AlP [F-43m], Si on P's site at the P core of the 30° Shockley partial, Burgers vector 1/6⟨112⟩, line along ⟨110⟩, glide plane (111), core structure: glide set, with its core atoms paired along the line, one defect per 15.5 Å of line by HSE06 on r2SCAN geometries (remark: the same calculation in r2SCAN missed its lab check in Si; includes the potential of a charged line, which depends on the cell) → binding energy to the dislocation (positive if they attract, Fermi level 1.08 eV above the valence band) 1.13 eV, binding energy to the dislocation (positive if they attract, Fermi level 1.72 eV above the valence band) 1.13 eV
GaN [P6_3mc, No. 186], S_N at a perfect a-type screw dislocation in the basal plane, Burgers vector 1/3⟨11-20⟩, line along ⟨11-20⟩, core structure: shuffle set, in the middle of a six-membered ring, one defect per 12.7 Å of line by r2SCAN meta-GGA (remark: this method missed its lab check in Si) → binding energy to the dislocation (positive if they attract, Fermi level 0.16 eV above the valence band) 0.93 eV, binding energy to the dislocation (positive if they attract, Fermi level 2.15 eV above the valence band) 0.93 eV
SiC [P63mc], F on C's site at the Si core of the basal 90° Shockley partial, 4H polytype, Burgers vector 1/3⟨1-100⟩, line along ⟨11-20⟩, glide plane (0001), core structure: glide set, with the single-period reconstruction, one defect per 12.3 Å of line by HSE06 on r2SCAN geometries (remark: the same calculation in r2SCAN missed its lab check in Si; the clean core has a lower form, which was corrected for) → binding energy to the dislocation (positive if they attract, charge +1) 2.23 eV, binding energy to the dislocation (positive if they attract, charge 0) 2.92 eV, binding energy to the dislocation (positive if they attract, charge -1) 3.73 eV
Si [Fd-3m, No. 227], argon interstitial at the 90° Shockley partial, Burgers vector 1/6⟨112⟩, line along ⟨110⟩, glide plane (111), core structure: glide set, with the single-period reconstruction, one defect per 15.4 Å of line by r2SCAN meta-GGA (remark: this method missed its lab check; the clean core has a lower form, which was corrected for) → binding energy to the dislocation (positive if they attract, Fermi level 0.08 eV above the valence band) 2.91 eV, binding energy to the dislocation (positive if they attract, Fermi level 0.59 eV above the valence band) 3.04 eV
GaAs [F-43m, No. 216], Be_Ga at the perfect screw dislocation, Burgers vector 1/2⟨110⟩, line along ⟨110⟩, core structure: glide set, reconstructed with a double period, one defect per 16.0 Å of line by HSE06 on r2SCAN geometries (remark: the same calculation in r2SCAN missed its lab check in Si) → binding energy to the dislocation (positive if they attract, Fermi level 0.17 eV above the valence band) 0.89 eV, binding energy to the dislocation (positive if they attract, Fermi level 1.16 eV above the valence band) 0.07 eV
InP [F-43m, No. 216], substitutional N on the P site at the In-core 30° Shockley partial, Burgers vector 1/6⟨112⟩, line along ⟨110⟩, glide plane (111), core structure: glide set, with its core atoms paired along the line, one defect per 16.7 Å of line by HSE06 on r2SCAN geometries (remark: the same calculation in r2SCAN missed its lab check in Si) → binding energy to the dislocation (positive if they attract, charge 0) 0.38 eV
BN [F-43m, No. 216], Si_B at the perfect screw dislocation, b = 1/2⟨110⟩, u = ⟨110⟩, minimum-energy core found, linear defect density of one per 10.2 Å by dielectric-dependent r2SCAN hybrid on r2SCAN geometries (remark: the same calculation in r2SCAN missed its lab check in Si) → binding energy to the dislocation (positive if they attract, charge +1) 1.02 eV
GaSb [F-43m], C on Sb's site at the Sb core of the 30° Shockley partial, Burgers vector 1/6⟨112⟩, line along ⟨110⟩, glide plane (111), core structure: glide set, with its core atoms paired along the line, one defect per 17.3 Å of line by HSE06 on r2SCAN geometries (remark: the same calculation in r2SCAN missed its lab check in Si; includes the potential of a charged line, which depends on the cell; an electronic state is unsure) → binding energy to the dislocation (positive if they attract, charge -1) 0.64 eV
Mo [Im-3m, No. 229], Pd replacing Mo at a ⟨100⟩ dislocation of edge character, b = ⟨100⟩, line direction ⟨011⟩, slip plane (011), defect spacing of 8.9 Å along the line by RPBE on PBEsol geometries (remark: the same calculation in r2SCAN missed its lab check in other metals) → binding energy to the dislocation (positive if they attract) 1.18 eV
Ta [Im-3m, No. 229], Ar_Ta at the 1/2⟨111⟩ screw dislocation, dislocation with b = 1/2⟨111⟩ lying along ⟨111⟩, defect–image distance 8.5 Å along the line by r2SCAN on PBEsol geometries (remark: this method missed its lab check) → binding energy to the dislocation (positive if they attract) 0.54 eV
Co [P6_3/mmc, No. 194], P at an Co lattice site, (0001)⟨11-20⟩ edge dislocation,, b = 1/3⟨11-20⟩, line direction ⟨1-100⟩, slip plane (0001), one defect per 8.7 Å of dislocation line by RPBE (remark: the same calculation in r2SCAN missed its lab check in other metals) → binding energy to the dislocation (positive if they attract) 0.44 eV
GaP [F-43m, No. 216], substitutional O on the P site at the Ga-core 30° Shockley partial, Burgers vector 1/6⟨112⟩, line along ⟨110⟩, glide plane (111), core structure: glide set, with its core atoms paired along the line, one defect per 15.4 Å of line by dielectric-dependent r2SCAN hybrid on r2SCAN geometries (remark: the same calculation in r2SCAN missed its lab check in Si; includes the potential of a charged line, which depends on the cell) → binding energy to the dislocation (positive if they attract, charge +1) 0.91 eV
Au [Fm-3m], Os on Au's site at the 1/2⟨110⟩ 60° dislocation, Burgers vector 1/2⟨110⟩, line along ⟨110⟩, glide plane (111), one defect per 8.7 Å of line by RPBE on PBEsol geometries (remark: the same calculation in r2SCAN missed its lab check in other metals) → binding energy to the dislocation (positive if they attract) 0.07 eV
AlAs [F-43m, No. 216], substitutional Zn on the Al site at the As-core 30° Shockley partial, Burgers vector 1/6⟨112⟩, line along ⟨110⟩, glide plane (111), core structure: glide set, with its core atoms paired along the line, one defect per 16.1 Å of line by dielectric-dependent r2SCAN hybrid on r2SCAN geometries (remark: the same calculation in r2SCAN missed its lab check in Si; includes the potential of a charged line, which depends on the cell) → binding energy to the dislocation (positive if they attract, charge -1) 0.41 eV
Pt [Fm-3m, No. 225], interstitial Cl at the dislocation whose line lies at 60° to its 1/2⟨110⟩ Burgers vector, 1/2⟨110⟩(111) slip system, dislocation line along ⟨110⟩, one defect every 8.3 Å along the dislocation by r2SCAN on PBEsol geometries (remark: this method missed its lab check in other metals) → binding energy to the dislocation (positive if they attract) 4.20 eV
C [Fd-3m], O on C's site at the perfect 60° dislocation, Burgers vector 1/2⟨110⟩, line along ⟨110⟩, glide plane (111), core structure: glide set, with a 5/7 ring and its core atoms paired along the line, one defect per 10.1 Å of line by dielectric-dependent r2SCAN hybrid on r2SCAN geometries (remark: the same calculation in r2SCAN missed its lab check in Si) → binding energy to the dislocation (positive if they attract, charge 0) 4.51 eV
AlSb [F-43m], interstitial H at the Sb core of the 30° Shockley partial, Burgers vector 1/6⟨112⟩, line along ⟨110⟩, glide plane (111), core structure: glide set, with its core atoms paired along the line, one defect per 17.5 Å of line by r2SCAN meta-GGA (remark: this method missed its lab check in Si; the core shifts or is rebuilt, so it depends on the defects' spacing; includes the potential of a charged line, which depends on the cell) → binding energy to the dislocation (positive if they attract, charge -1) 0.91 eV, binding energy to the dislocation (positive if they attract, charge +1) 0.05 eV
Cu [Fm-3m, No. 225], Nb solute substituting for Cu at the 60° dislocation with Burgers vector 1/2⟨110⟩, 1/2⟨110⟩(111) slip system, dislocation line along ⟨110⟩, one defect every 7.6 Å along the dislocation by DFT (PBEsol) (remark: the same calculation in r2SCAN missed its lab check) → binding energy to the dislocation (positive if they attract) 0.32 eV
BAs [F-43m, No. 216], Fe_B substitutional defect at a 90° Shockley partial with B core, Burgers vector 1/6⟨112⟩, line along ⟨110⟩, glide plane (111), core structure: glide set, with the double-period reconstruction, one defect per 13.5 Å of line by HSE06 on r2SCAN geometries (remark: the same calculation in r2SCAN missed its lab check in Si) → binding energy to the dislocation (positive if they attract, Fermi level 0.13 eV above the valence band) 1.93 eV, binding energy to the dislocation (positive if they attract, Fermi level 0.98 eV above the valence band) 1.21 eV
ZnTe [F-43m], Na on Zn's site at the Zn core of the 30° Shockley partial, Burgers vector 1/6⟨112⟩, line along ⟨110⟩, glide plane (111), core structure: glide set, unreconstructed, one defect per 17.3 Å of line by r2SCAN meta-GGA (remark: this method missed its lab check in Si; includes the potential of a charged line, which depends on the cell) → binding energy to the dislocation (positive if they attract, charge -1) 0.93 eV
ZnSe [F-43m, No. 216], V_Se defect at the 30° Shockley partial with Se core, 1/6⟨112⟩ Burgers vector, ⟨110⟩ line direction, (111) glide plane, lowest-energy core among those tried, defects 16.0 Å apart along the line by dielectric-dependent r2SCAN hybrid on r2SCAN geometries (remark: the same calculation in r2SCAN missed its lab check in Si; includes the potential of a charged line, which depends on the cell) → binding energy to the dislocation (positive if they attract, charge +2) 2.30 eV
ZnO [P6_3mc, No. 186], Al replacing Zn at a screw-type threading dislocation with a c-type Burgers vector, screw dislocation, b = [0001], line parallel to b, lowest-energy core configuration found, 1 defect per 10.4 Å of dislocation length by HSE06 on r2SCAN geometries (remark: the same calculation in r2SCAN missed its lab check in Si) → binding energy to the dislocation (positive if they attract, Fermi level 0.39 eV above the valence band) 0.30 eV, binding energy to the dislocation (positive if they attract, Fermi level 2.42 eV above the valence band) 0.30 eV
Nb [Im-3m, No. 229], Ge_Nb at the 1/2⟨111⟩ screw dislocation, dislocation with b = 1/2⟨111⟩ lying along ⟨111⟩, defect–image distance 8.5 Å along the line by RPBE on PBEsol geometries (remark: the same calculation in r2SCAN missed its lab check in other metals) → binding energy to the dislocation (positive if they attract) 0.21 eV
ZnS [F-43m, No. 216], O_S at the perfect screw dislocation, Burgers vector 1/2⟨110⟩, line along ⟨110⟩, core structure: shuffle set, in the middle of a six-membered ring, one defect per 15.2 Å of line by HSE06 on r2SCAN geometries (remark: the same calculation in r2SCAN missed its lab check in Si; the core shifts or is rebuilt, so it depends on the defects' spacing) → binding energy to the dislocation (positive if they attract, Fermi level 0.13 eV above the valence band) 1.20 eV, binding energy to the dislocation (positive if they attract, Fermi level 3.19 eV above the valence band) 0.81 eV